According to DD-PBE0 on HSE06 geometries, the Zr-N pair (ZrHf–NO) in monoclinic hafnium oxide (q = +2, S = 1/2, 3-fold coordinated O site with a mean Hf–O distance of 2.08 Å, approximate C1 symmetry) has an integrated spin density summed over all Hf sites of 0.01 electrons, an integrated spin density summed over all N sites of 0.77 electrons, an integrated spin density summed over all O sites of 0.22 electrons and an integrated spin density summed over all Zr sites of -0.01 electrons.